Computed values

## bare monoclinic HfO2(001), surface Hf atom (bonded to 5 O, and to N of the adsorbate; 0.9 Å below the adsorbate-free surface's top heavy atom) beside intact adsorbed N2O, coverage 0.95 per nm²
r²SCAN on r²SCAN+rVV10 geometries results
remark: the surface is metastable, as it has a lower form
Bader charge on Hf in the ground state: 2.56 e
Hf Bader charge (core-hole state, incl. hole charge): 2.70 e